First-principles data

Within CCSD(T)//ωB97X-D3(BJ), gaseous TeH(CF3) (name: hydrido(trifluoromethyl)tellurium) (remark: not checked against measurements) is found to have a vertical ionization energy of 9.41 eV, an adiabatic ionization energy of 9.24 eV, an adiabatic electron affinity of 0.64 eV and an anion vertical detachment energy of 1.74 eV.
Within B2GP-PLYP-D3(BJ)//ωB97X-D3(BJ), the electron-induced heterolytic cleavage FeOF2 → FeOF⁺ + F⁻ in the gas phase (remark: not checked against measurements; spin-contaminated; an electronic state is unsure; a ground state's spin is unsure) is found to have a thermochemical threshold energy at 0 K of 10.38 eV.
Within RPBE//rev-vdW-DF2, atomic F adsorbed on Rh(111) precovered with 13.9 F per nm² (1.01 nm² cell) (remark: the same calculation in rev-vdW-DF2 missed its lab check on clean surfaces) is found to have an adsorption energy (negative if bound) of -0.92 eV and a change in adsorption energy from the clean surface (positive if weaker) of 2.31 eV.
Within RPBE, interstitial B at the metastable form of the coincidence interface of Al-terminated θ-CuAl2(001) with N-terminated WC-type TaN(0001) (one solute atom per 1.08 nm², matched at 3:15 surface cells, rotated by 15°, TaN strained by 0.1% and -3.7%) (remark: the same calculation in r2SCAN missed its lab check; an idealized interface, with no sites tried inside the TaN; the clean interface may be only metastable; a lower structure may exist; the fracture surfaces are metastable; the conductor would break within itself first) is found to have a Rice-Wang change in the work of separation per solute atom (negative if embrittling) (solute on the TaN fracture surface) of -2.03 eV.